Calculated properties

Formula	System	Functional	Remark	²⁹Si Fermi contact term [MHz]	A_dip(²⁹Si) (A∥ = A_iso + 2A_dip) [MHz]
diamond cubic silicon	pair made of a monovacancy and the Li interstitial, charge +1, spin 1, about C3v symmetry, nucleus: Si with 4 Si at 2.35 to 2.36 Å, 3.69 Å from the atom with the most spin, mean of 6 alike	PBEsol on HSE06 geometries	the isotropic part lacks core polarization	-6.15	-1.96
4H-silicon carbide	Pt substitutional on Si, 4H polytype, charge -2, spin 1, on the hexagonal site of Si, about C3v symmetry, nucleus: Si with 4 C at 1.82 to 1.91 Å, 3.1 Å from the atom with the most spin, mean of 3 alike	DD-PBE0 on HSE06 geometries	the ground state is unsure; the isotropic part lacks core polarization	4.12	-0.36